DFT results

Rb2PdH4 (#136) by r2SCAN → E_f -0.3 eV per atom
MgPb3SnSe5 (#160) by PET-OMAD-S (machine-learned potential) → E_f -0.6 eV per atom
ordered Mg0.75Zn0.25S0.5Se0.5 (#5) by PBEsol+D3(BJ) (remark: doubtful: it includes the strain energy of another functional's geometry) → E_f -1.2 eV per atom
Na2HgF5 (P4/mmm) by r2SCAN → E_f -1.9 eV per atom
Co3Al2Ga (P-3m1) by PBEsol → E_f -0.5 eV per atom
CoNi3Si8 (#65) by HSE06 → E_f -0.4 eV per atom
SnNi3Ge2 (#191) by PET-OMat-S (machine-learned potential) → E_f -0.3 eV per atom
AuCu2PS4 (I-42m) by PET-OMAD-S+D3(BJ) (machine-learned potential) → E_f -0.3 eV per atom
barium monoferrite (BaFe2S4) (#87) by MS-PBEl (remark: doubtful: it includes the strain energy of another functional's geometry) → E_f -0.9 eV per atom
Pt3Cu (I4/mmm) by MACE-MPA-0 (machine-learned potential) → E_f -0.1 eV per atom
chalcopyrite GaAs0.5P0.5 (#122) by PBEsol → E_f -0.4 eV per atom
Sr2CdBi2 (#36) by r2SCAN+D3(BJ)-ATM+SOC → E_f -0.9 eV per atom
Y2HfAs3 (P-3m1) by HSE06 → E_f -1.6 eV per atom
SrHfF6 (#225), started as Fm-3m by r2SCAN+D3(BJ)-ATM → E_f -4.1 eV per atom
V4C (#141) by PBEsol → E_f -0.2 eV per atom
Ti6Si2C (#189) by r2SCAN+SOC → E_f -0.7 eV per atom